Simulation summary

## Tl₂I₃O₉ [P1̄]
r²SCAN results
elastic tensor component C24: 2.1 GPa
elastic tensor component C25: -2.5 GPa
elastic tensor component C26: 1.9 GPa
elastic tensor component C34: 1.4 GPa
elastic tensor component C35: 2.1 GPa
elastic tensor component C36: 6.1 GPa

## Sc4Cu2In5 [P2/m]
r²SCAN results
elastic tensor component C46: 2.7 GPa

## La₆AsP₅ [C2/m]
r2SCAN+rVV10 results
elastic tensor component C46: 17.8 GPa

## RhLa₂Ca₂ [P4/mmm]
r²SCAN results
elastic tensor component C11: 71.1 GPa
elastic tensor component C12: 23.2 GPa
elastic tensor component C13: 19.1 GPa
elastic tensor component C33: 53.2 GPa
elastic tensor component C44: 13.7 GPa
elastic tensor component C66: 16.8 GPa

## GaInZnTeS₃ [P1]
r2SCAN+rVV10 results
elastic tensor component C44: 35.7 GPa
elastic tensor component C55: 34.5 GPa
elastic tensor component C66: 31.1 GPa
elastic tensor component C14: -0.1 GPa
elastic tensor component C15: -7.0 GPa
elastic tensor component C16: 2.3 GPa

## CuIr₄Y₂Si₃ [P4̄m2]
r²SCAN results
elastic tensor component C11: 252 GPa
elastic tensor component C12: 161 GPa
elastic tensor component C13: 154 GPa
elastic tensor component C33: 259 GPa
elastic tensor component C44: 47.7 GPa
elastic tensor component C66: 84.5 GPa

## P₂H [C2/m]
r2SCAN+rVV10 results
elastic tensor component C46: 4.8 GPa

## Ga₂Sr₅As [I4/mcm]
r²SCAN results
elastic tensor component C11: 52.3 GPa
elastic tensor component C12: 17.6 GPa
elastic tensor component C13: 22.9 GPa
elastic tensor component C33: 36.2 GPa
elastic tensor component C44: 20.0 GPa
elastic tensor component C66: 23.6 GPa

## Ti₃ScS₆ [P1̄]
r²SCAN results
elastic tensor component C45: 0.4 GPa
elastic tensor component C46: -1.5 GPa
elastic tensor component C56: -0.8 GPa

## Zn₂Mg₃Ba [C2/m]
r²SCAN results
elastic tensor component C44: 21.8 GPa
elastic tensor component C55: 21.4 GPa
elastic tensor component C66: 23.0 GPa
elastic tensor component C15: -6.0 GPa
elastic tensor component C25: 1.4 GPa
elastic tensor component C35: 6.8 GPa

## V₂HfH₄ [I4₁/a]
r²SCAN results
elastic tensor component C11: 271 GPa
elastic tensor component C12: 135 GPa
elastic tensor component C13: 140 GPa
elastic tensor component C33: 258 GPa
elastic tensor component C44: 81.8 GPa
elastic tensor component C66: 87.8 GPa

## AlTaAu₂ [P4mm]
r²SCAN results
elastic tensor component C11: 261 GPa
elastic tensor component C12: 114 GPa
elastic tensor component C13: 136 GPa
elastic tensor component C33: 203 GPa
elastic tensor component C44: 59.3 GPa
elastic tensor component C66: 37.9 GPa

## Co7Ga3 [C2/m]
r²SCAN results
elastic tensor component C11: 287 GPa
elastic tensor component C12: 143 GPa
elastic tensor component C13: 126 GPa
elastic tensor component C22: 332 GPa
elastic tensor component C23: 74.0 GPa
elastic tensor component C33: 347 GPa

## FeMn₃Nb₄ [Pmmm]
r²SCAN results
elastic tensor component C44: 113 GPa
elastic tensor component C55: 70.1 GPa
elastic tensor component C66: 70.7 GPa

## Ag₂Y [I4/mmm]
r²SCAN results
elastic tensor component C11: 103 GPa
elastic tensor component C12: 71.5 GPa
elastic tensor component C13: 64.9 GPa
elastic tensor component C33: 139 GPa
elastic tensor component C44: 31.9 GPa
elastic tensor component C66: 64.3 GPa

## Cd₂OS [Cmc2₁]
r²SCAN results
elastic tensor component C44: 21.0 GPa
elastic tensor component C55: 19.7 GPa
elastic tensor component C66: 5.2 GPa